Simulation summary

When the band of the N-C stretch of CH2 bonded to C and N (mixed with the C-C stretch of CH3 bonded to C; the lower in wavenumber of 2 such; one mode per cell) at the reacting site after the step Si-H* + Hf(NEt2)4 → Si-Hf(NEt2)3* + HNEt2 on H–Si(100)(2×1) with one Si–H bond per dimer atom (1.2 nm² per periodic cell) is calculated with PBEsol (remark: not checked against measurements; the product may have lower forms; rough, from few k-points), the infrared intensity (per cell, summed over both in-plane directions) is 41 km/mol.

We ran rev-vdW-DF2 on the band of the skeletal bend at CH bonded to two C and Ru (mixed with the bend of CH bonded to two C and Ru; skeletal bend at Ru bonded to five C and two O; one mode per cell) at the reacting site before the step O-H* + O-Ru(C5H5)* → (O)2Ru* + CpH (earlier: RuCp2 binds at O-H and loses Cp as CpH) on amorphous SiO2 surface model (OH coverage = 4.1 nm⁻²) (1.5 nm² per periodic cell) (remark: not checked against measurements; one small patch, and a learned potential made the glass) and found that its infrared intensity (per cell, field normal to the surface) is 0.1 km/mol.

When the band of the umbrella of CH3 bonded to C (one mode per cell) at the reacting site before the step Et* → CH2=CH2* + H* (earlier: Et is adsorbed alone) on clean Ru(0001) (1.0 nm² per periodic cell) is calculated with rev-vdW-DF2 (remark: not checked against measurements), the infrared intensity (per cell, field normal to the surface) is 0.0 km/mol.

We ran r2SCAN+rVV10 on the band of the C-H stretch of CH bonded to two C (4 modes per cell) at the reacting site after the step RuCp2 → Ru(C5H5)* + C5H5* on clean Al(111) (1.1 nm² per periodic cell) (remark: not checked against measurements; the product may have lower forms) and found that its infrared intensity (per cell, field normal to the surface) is 0.6 km/mol.